First-principles data

* hexagonal Lu₃Si₃B₂O (No. 189): a learned potential, which relaxed it where DFT didn't MLFF-relaxed volume 16.13 Å³/atom, formation energy of the structure optimised solely with a machine-learnt potential -0.851 eV per atom, distance to the convex hull for the structure optimised solely with a machine-learnt potential 396 meV per atom
* orthorhombic LuNiCd₄ (No. 63): a learned potential, which relaxed it where DFT didn't MLFF-relaxed volume 20.16 Å³/atom, formation energy of the structure optimised solely with a machine-learnt potential -0.190 eV per atom, distance to the convex hull for the structure optimised solely with a machine-learnt potential 40 meV per atom
* trigonal Cs₂GaIO₆ (No. 164): a learned potential, which relaxed it where DFT didn't MLFF-relaxed volume 18.24 Å³/atom, formation energy of the structure optimised solely with a machine-learnt potential -1.362 eV per atom, distance to the convex hull for the structure optimised solely with a machine-learnt potential 87 meV per atom
* rhombohedral Ti₂NbP₂H₂ (No. 166): a learned potential, which relaxed it where DFT didn't MLFF-relaxed volume 11.88 Å³/atom, formation energy of the structure optimised solely with a machine-learnt potential -0.830 eV per atom, distance to the convex hull for the structure optimised solely with a machine-learnt potential 41 meV per atom
* ScBe (Pm-3m): a learned potential, which relaxed it where DFT didn't MLFF-relaxed volume 15.81 Å³/atom, formation energy of the structure optimised solely with a machine-learnt potential -0.069 eV per atom, distance to the convex hull for the structure optimised solely with a machine-learnt potential 46 meV per atom
* orthorhombic ZrCoGe₂ (No. 71): a learned potential, which relaxed it where DFT didn't MLFF-relaxed volume 15.73 Å³/atom, formation energy of the structure optimised solely with a machine-learnt potential -0.556 eV per atom, distance to the convex hull for the structure optimised solely with a machine-learnt potential 65 meV per atom
* trigonal NbWCN (No. 156): a learned potential, which relaxed it where DFT didn't MLFF-relaxed volume 10.56 Å³/atom, formation energy of the structure optimised solely with a machine-learnt potential -0.621 eV per atom, distance to the convex hull for the structure optimised solely with a machine-learnt potential 112 meV per atom
* Mg2OF2 (C2/m): a learned potential, which relaxed it where DFT didn't MLFF-relaxed volume 10.85 Å³/atom, formation energy of the structure optimised solely with a machine-learnt potential -3.505 eV per atom, distance to the convex hull for the structure optimised solely with a machine-learnt potential 79 meV per atom
* tetragonal LaNiBi (No. 109): the learned potential PET-OMATPES, at its own relaxed structure and not DFT's MLFF-relaxed volume 25.36 Å³/atom, formation energy of the structure optimised solely with a machine-learnt potential -0.675 eV per atom, distance to the convex hull for the structure optimised solely with a machine-learnt potential 190 meV per atom
* Ca2NiCu (P63/mmc): a learned potential, which relaxed it where DFT didn't MLFF-relaxed volume 25.60 Å³/atom, formation energy of the structure optimised solely with a machine-learnt potential -0.055 eV per atom, distance to the convex hull for the structure optimised solely with a machine-learnt potential 47 meV per atom
* tetragonal La₂NiAu₂Bi₄ (No. 99): the learned potential PET-OMATPES, at its own relaxed structure and not DFT's MLFF-relaxed volume 26.11 Å³/atom, formation energy of the structure optimised solely with a machine-learnt potential -0.586 eV per atom, distance to the convex hull for the structure optimised solely with a machine-learnt potential 116 meV per atom
* tetragonal LuMg₆Ga₂ (No. 123): a learned potential, which relaxed it where DFT didn't MLFF-relaxed volume 21.54 Å³/atom, formation energy of the structure optimised solely with a machine-learnt potential -0.136 eV per atom, distance to the convex hull for the structure optimised solely with a machine-learnt potential 73 meV per atom
* rhombohedral Ta₂Mn₃NiH₃ (No. 160): a learned potential, which relaxed it where DFT didn't MLFF-relaxed volume 9.73 Å³/atom, formation energy of the structure optimised solely with a machine-learnt potential -0.032 eV per atom, distance to the convex hull for the structure optimised solely with a machine-learnt potential 109 meV per atom
* monoclinic La₂SiIF (No. 12): a learned potential, which relaxed it where DFT didn't MLFF-relaxed volume 26.86 Å³/atom, formation energy of the structure optimised solely with a machine-learnt potential -1.927 eV per atom, distance to the convex hull for the structure optimised solely with a machine-learnt potential 147 meV per atom
* CaTcN2 (P63/mmc): a learned potential, which relaxed it where DFT didn't MLFF-relaxed volume 11.16 Å³/atom, formation energy of the structure optimised solely with a machine-learnt potential -0.435 eV per atom, distance to the convex hull for the structure optimised solely with a machine-learnt potential 103 meV per atom
* CsRh2PbBi (P4/nmm): a learned potential, which relaxed it where DFT didn't MLFF-relaxed volume 27.95 Å³/atom, formation energy of the structure optimised solely with a machine-learnt potential -0.149 eV per atom, distance to the convex hull for the structure optimised solely with a machine-learnt potential 91 meV per atom
* KBiCo2O6 (P312): a learned potential, which relaxed it where DFT didn't MLFF-relaxed volume 14.60 Å³/atom, formation energy of the structure optimised solely with a machine-learnt potential -1.290 eV per atom, distance to the convex hull for the structure optimised solely with a machine-learnt potential 25 meV per atom
* rhombohedral KNa₄LiBi₂ (No. 166): the learned potential PET-MAD, at its own relaxed structure and not DFT's MLFF-relaxed volume 28.24 Å³/atom, formation energy of the structure optimised solely with a machine-learnt potential -0.483 eV per atom, distance to the convex hull for the structure optimised solely with a machine-learnt potential 67 meV per atom
* YSc2S3 (P63/mmc): a learned potential, which relaxed it where DFT didn't MLFF-relaxed volume 18.46 Å³/atom, formation energy of the structure optimised solely with a machine-learnt potential -2.135 eV per atom, distance to the convex hull for the structure optimised solely with a machine-learnt potential 25 meV per atom
* RhPb2 (I4/mmm): a learned potential, which relaxed it where DFT didn't MLFF-relaxed volume 22.29 Å³/atom, formation energy of the structure optimised solely with a machine-learnt potential 0.000 eV per atom, distance to the convex hull for the structure optimised solely with a machine-learnt potential 100 meV per atom
* cubic HfTiNbAl (No. 216): a learned potential, which relaxed it where DFT didn't MLFF-relaxed volume 18.04 Å³/atom, formation energy of the structure optimised solely with a machine-learnt potential -0.147 eV per atom, distance to the convex hull for the structure optimised solely with a machine-learnt potential 110 meV per atom
* trigonal CdVSbO₆ (No. 149): a learned potential, which relaxed it where DFT didn't MLFF-relaxed volume 11.86 Å³/atom, formation energy of the structure optimised solely with a machine-learnt potential -1.807 eV per atom, distance to the convex hull for the structure optimised solely with a machine-learnt potential 106 meV per atom
* rhombohedral Li₂CuAl₃ (No. 166): a learned potential, which relaxed it where DFT didn't MLFF-relaxed volume 16.22 Å³/atom, formation energy of the structure optimised solely with a machine-learnt potential -0.119 eV per atom, distance to the convex hull for the structure optimised solely with a machine-learnt potential 88 meV per atom
* tetragonal Hf₄PdSb (No. 97): the learned potential PET-MAD, at its own relaxed structure and not DFT's MLFF-relaxed volume 20.94 Å³/atom, formation energy of the structure optimised solely with a machine-learnt potential -0.490 eV per atom, distance to the convex hull for the structure optimised solely with a machine-learnt potential 34 meV per atom